Simulation summary

regular Si atom (as a self-trapping site) near the interface of SiO2 on Si(001), 4.0 Å into the amorphous SiO2 from interface 2, at a site bonded to 4 O, Fermi level at the VBM of Si
functional: HSE06
remark: one site in one model; not checked against measurements
formation energy relative to the as-built neutral site at charge 0: 0.00 eV

a regular Si atom (as a self-trapping site) near the interface of SiO2 on Si3N4, 5.4 Å into the amorphous Si3N4 from interface 1, at a site bonded to 4 N, Fermi level at the VBM of amorphous Si3N4
functional: r2SCAN
remark: one site in one model; the carrier is trapped on other atoms nearby; not checked against measurements
formation energy relative to the as-built neutral site at charge -1: 2.56 eV

regular In atom (as a self-trapping site) near the interface of amorphous HfO2 on amorphous In3GaZn2O8, 6.2 Å into the amorphous In3GaZn2O8 from interface 2, at a site bonded to 4 O, Fermi level at the VBM of amorphous In3GaZn2O8
functional: HSE06
remark: one site in one model; not checked against measurements
formation energy relative to the as-built neutral site at charge 0: 0.00 eV

a regular Zn atom (as a self-trapping site) near the interface of amorphous Al2O3 on amorphous InGaZn4O7, 3.5 Å into the amorphous InGaZn4O7 from interface 2, at a site bonded to 4 O, Fermi level at the VBM of amorphous InGaZn4O7
functional: HSE06
remark: one site in one model; not checked against measurements
formation energy relative to the as-built neutral site at charge 0: 0.00 eV